[r2SCAN+U] CoFeO2(OH)2 [P21/c]: average sound velocity vm = 5.33 km/s, maximum sound velocity over all directions = 8.69 km/s, min. single-crystal sound speed (all directions) = 4.49 km/s, characteristic acoustic impedance of the polycrystalline material = 41.0 MRayl, Cahill–Watson–Pohl κL,min at room temperature = 1.76 W m-1 K-1
[r²SCAN] RbHg2F6 [P4/mmm] (remark: metallic, and in good metals electrons carry most of the heat): average sound velocity vm = 2.06 km/s, maximum sound velocity over all directions = 4.63 km/s, min. single-crystal sound speed (all directions) = 1.49 km/s, characteristic acoustic impedance of the polycrystalline material = 23.6 MRayl, Cahill–Watson–Pohl κL,min at room temperature = 0.58 W m-1 K-1
[PBEsol] LaHgGa [P63/mmc] (remark: metallic, and in good metals electrons carry most of the heat): average sound velocity vm = 2.16 km/s, maximum sound velocity over all directions = 3.90 km/s, min. single-crystal sound speed (all directions) = 1.53 km/s, characteristic acoustic impedance of the polycrystalline material = 32.6 MRayl, Cahill–Watson–Pohl κL,min at room temperature = 0.47 W m-1 K-1
[r²SCAN] Th2ReOs3 [R-3m] (remark: metallic, and in good metals electrons carry most of the heat): average sound velocity vm = 1.80 km/s, maximum sound velocity over all directions = 4.41 km/s, min. single-crystal sound speed (all directions) = 1.22 km/s, characteristic acoustic impedance of the polycrystalline material = 69.3 MRayl, Cahill–Watson–Pohl κL,min at room temperature = 0.53 W m-1 K-1
[r2SCAN+rVV10] CaAl2Si2-type BaCd2As2 [P-3m1]: average sound velocity vm = 2.44 km/s, maximum sound velocity over all directions = 4.08 km/s, min. single-crystal sound speed (all directions) = 1.96 km/s, characteristic acoustic impedance of the polycrystalline material = 24.1 MRayl, Cahill–Watson–Pohl κL,min at room temperature = 0.49 W m-1 K-1
[r2SCAN+rVV10] LiOH·2H2O [P1]: average sound velocity vm = 3.57 km/s, min. single-crystal sound speed (all directions) = 2.44 km/s, characteristic acoustic impedance of the polycrystalline material = 9.7 MRayl, Cahill–Watson–Pohl κL,min at room temperature = 1.52 W m-1 K-1
[r²SCAN] SrZrSiO5 [C2/c]: average sound velocity vm = 3.85 km/s, maximum sound velocity over all directions = 8.36 km/s, min. single-crystal sound speed (all directions) = 2.14 km/s, characteristic acoustic impedance of the polycrystalline material = 29.2 MRayl, Cahill–Watson–Pohl κL,min at room temperature = 1.12 W m-1 K-1
[r2SCAN+rVV10] CsRb2TaTe5 [P21] (remark: metallic, and in good metals electrons carry most of the heat): average sound velocity vm = 1.44 km/s, maximum sound velocity over all directions = 3.05 km/s, min. single-crystal sound speed (all directions) = 0.94 km/s, characteristic acoustic impedance of the polycrystalline material = 13.0 MRayl, Cahill–Watson–Pohl κL,min at room temperature = 0.25 W m-1 K-1
[r²SCAN] CaZrCoSi [P4/nmm] (remark: metallic, and in good metals electrons carry most of the heat): average sound velocity vm = 3.23 km/s, maximum sound velocity over all directions = 5.80 km/s, min. single-crystal sound speed (all directions) = 2.54 km/s, characteristic acoustic impedance of the polycrystalline material = 20.0 MRayl, Cahill–Watson–Pohl κL,min at room temperature = 0.71 W m-1 K-1
[r2SCAN+U] Ca2MnO3 [C2/m]: average sound velocity vm = 4.74 km/s, maximum sound velocity over all directions = 7.69 km/s, min. single-crystal sound speed (all directions) = 3.94 km/s, characteristic acoustic impedance of the polycrystalline material = 29.8 MRayl, Cahill–Watson–Pohl κL,min at room temperature = 1.29 W m-1 K-1
[r2SCAN+rVV10] Rb3(OH)3·2H2O [Pm]: average sound velocity vm = 1.89 km/s, maximum sound velocity over all directions = 4.14 km/s, min. single-crystal sound speed (all directions) = 1.05 km/s, characteristic acoustic impedance of the polycrystalline material = 10.6 MRayl, Cahill–Watson–Pohl κL,min at room temperature = 0.68 W m-1 K-1
[r²SCAN] TaRhSn [F-43m]: average sound velocity vm = 2.89 km/s, maximum sound velocity over all directions = 5.03 km/s, min. single-crystal sound speed (all directions) = 2.45 km/s, characteristic acoustic impedance of the polycrystalline material = 56.9 MRayl, Cahill–Watson–Pohl κL,min at room temperature = 0.72 W m-1 K-1
[r²SCAN] Hf2NiPt [Amm2] (remark: metallic, and in good metals electrons carry most of the heat): average sound velocity vm = 2.11 km/s, maximum sound velocity over all directions = 4.52 km/s, min. single-crystal sound speed (all directions) = 1.12 km/s, characteristic acoustic impedance of the polycrystalline material = 60.0 MRayl, Cahill–Watson–Pohl κL,min at room temperature = 0.62 W m-1 K-1
[PBEsol] AgZnVO4 [Pc]: average sound velocity vm = 1.91 km/s, maximum sound velocity over all directions = 4.59 km/s, min. single-crystal sound speed (all directions) = 1.33 km/s, characteristic acoustic impedance of the polycrystalline material = 17.4 MRayl, Cahill–Watson–Pohl κL,min at room temperature = 0.63 W m-1 K-1
[r²SCAN] K3CuZn2As3 [P-62m] (remark: metallic, and in good metals electrons carry most of the heat): average sound velocity vm = 2.57 km/s, maximum sound velocity over all directions = 5.08 km/s, min. single-crystal sound speed (all directions) = 1.90 km/s, characteristic acoustic impedance of the polycrystalline material = 15.9 MRayl, Cahill–Watson–Pohl κL,min at room temperature = 0.54 W m-1 K-1
[r2SCAN+rVV10] NaCuS [P4/nmm]: average sound velocity vm = 3.05 km/s, maximum sound velocity over all directions = 5.33 km/s, min. single-crystal sound speed (all directions) = 2.39 km/s, characteristic acoustic impedance of the polycrystalline material = 20.0 MRayl, Cahill–Watson–Pohl κL,min at room temperature = 0.82 W m-1 K-1
[r2SCAN+rVV10] CuZn2GaSe4 [P-42c]: average sound velocity vm = 2.62 km/s, maximum sound velocity over all directions = 4.82 km/s, min. single-crystal sound speed (all directions) = 1.85 km/s, characteristic acoustic impedance of the polycrystalline material = 24.8 MRayl, Cahill–Watson–Pohl κL,min at room temperature = 0.62 W m-1 K-1
[r2SCAN+rVV10] cadmium metaarsenate [P-31m]: average sound velocity vm = 3.76 km/s, maximum sound velocity over all directions = 7.72 km/s, min. single-crystal sound speed (all directions) = 2.74 km/s, characteristic acoustic impedance of the polycrystalline material = 39.2 MRayl, Cahill–Watson–Pohl κL,min at room temperature = 1.24 W m-1 K-1
[r2SCAN+rVV10] Cs2BiIO6 [Fm-3m]: average sound velocity vm = 3.08 km/s, maximum sound velocity over all directions = 5.13 km/s, min. single-crystal sound speed (all directions) = 2.60 km/s, characteristic acoustic impedance of the polycrystalline material = 36.9 MRayl, Cahill–Watson–Pohl κL,min at room temperature = 0.84 W m-1 K-1
[r²SCAN] NaMoF4 [C2/c]: average sound velocity vm = 2.63 km/s, maximum sound velocity over all directions = 4.92 km/s, min. single-crystal sound speed (all directions) = 1.88 km/s, characteristic acoustic impedance of the polycrystalline material = 17.4 MRayl, Cahill–Watson–Pohl κL,min at room temperature = 0.83 W m-1 K-1
[PBE] LiThZn2Si2 [P-3m1] (remark: metallic, and in good metals electrons carry most of the heat): average sound velocity vm = 2.88 km/s, maximum sound velocity over all directions = 5.29 km/s, min. single-crystal sound speed (all directions) = 2.09 km/s, characteristic acoustic impedance of the polycrystalline material = 30.7 MRayl, Cahill–Watson–Pohl κL,min at room temperature = 0.75 W m-1 K-1
[r2SCAN+U] NaMoO2 [R-3m]: average sound velocity vm = 3.65 km/s, maximum sound velocity over all directions = 6.24 km/s, min. single-crystal sound speed (all directions) = 2.93 km/s, characteristic acoustic impedance of the polycrystalline material = 31.4 MRayl, Cahill–Watson–Pohl κL,min at room temperature = 1.14 W m-1 K-1
[r2SCAN+rVV10] hexagonal cesium cadmium tribromide: average sound velocity vm = 1.13 km/s, maximum sound velocity over all directions = 2.82 km/s, min. single-crystal sound speed (all directions) = 0.58 km/s, characteristic acoustic impedance of the polycrystalline material = 11.0 MRayl, Cahill–Watson–Pohl κL,min at room temperature = 0.24 W m-1 K-1
[r2SCAN+rVV10] KGaTe2 [I4/mcm]: average sound velocity vm = 1.97 km/s, maximum sound velocity over all directions = 3.76 km/s, min. single-crystal sound speed (all directions) = 1.56 km/s, characteristic acoustic impedance of the polycrystalline material = 14.6 MRayl, Cahill–Watson–Pohl κL,min at room temperature = 0.36 W m-1 K-1
[r²SCAN] CuAlSnS4 [Imma]: average sound velocity vm = 3.58 km/s, maximum sound velocity over all directions = 6.38 km/s, min. single-crystal sound speed (all directions) = 2.55 km/s, characteristic acoustic impedance of the polycrystalline material = 24.9 MRayl, Cahill–Watson–Pohl κL,min at room temperature = 0.86 W m-1 K-1
[r²SCAN] CaBe2N2 [I4/mmm]: average sound velocity vm = 5.37 km/s, maximum sound velocity over all directions = 11.30 km/s, min. single-crystal sound speed (all directions) = 3.12 km/s, characteristic acoustic impedance of the polycrystalline material = 29.3 MRayl, Cahill–Watson–Pohl κL,min at room temperature = 1.67 W m-1 K-1
[r²SCAN] Eu3Be3AsP2 [P-62m] (remark: metallic, and in good metals electrons carry most of the heat): average sound velocity vm = 3.46 km/s, maximum sound velocity over all directions = 5.35 km/s, min. single-crystal sound speed (all directions) = 2.78 km/s, characteristic acoustic impedance of the polycrystalline material = 31.0 MRayl, Cahill–Watson–Pohl κL,min at room temperature = 0.82 W m-1 K-1
[r²SCAN] MoBO4 [I41/amd]: average sound velocity vm = 5.40 km/s, maximum sound velocity over all directions = 11.70 km/s, min. single-crystal sound speed (all directions) = 2.58 km/s, characteristic acoustic impedance of the polycrystalline material = 48.5 MRayl, Cahill–Watson–Pohl κL,min at room temperature = 1.66 W m-1 K-1
[r²SCAN] CaV(BO3)2 [P-1]: average sound velocity vm = 4.49 km/s, maximum sound velocity over all directions = 9.90 km/s, min. single-crystal sound speed (all directions) = 2.89 km/s, characteristic acoustic impedance of the polycrystalline material = 26.7 MRayl, Cahill–Watson–Pohl κL,min at room temperature = 1.43 W m-1 K-1
[r²SCAN] Tl4Hg3O4 [P2/m]: average sound velocity vm = 1.06 km/s, maximum sound velocity over all directions = 3.17 km/s, min. single-crystal sound speed (all directions) = 0.71 km/s, characteristic acoustic impedance of the polycrystalline material = 18.0 MRayl, Cahill–Watson–Pohl κL,min at room temperature = 0.26 W m-1 K-1
[r²SCAN] U3CS2 [P-3m1] (remark: metallic, and in good metals electrons carry most of the heat): average sound velocity vm = 2.57 km/s, maximum sound velocity over all directions = 4.64 km/s, min. single-crystal sound speed (all directions) = 1.98 km/s, characteristic acoustic impedance of the polycrystalline material = 46.1 MRayl, Cahill–Watson–Pohl κL,min at room temperature = 0.64 W m-1 K-1
[r²SCAN] MgGe(BO3)2 [R-3]: average sound velocity vm = 5.55 km/s, maximum sound velocity over all directions = 10.14 km/s, min. single-crystal sound speed (all directions) = 4.15 km/s, characteristic acoustic impedance of the polycrystalline material = 35.7 MRayl, Cahill–Watson–Pohl κL,min at room temperature = 1.69 W m-1 K-1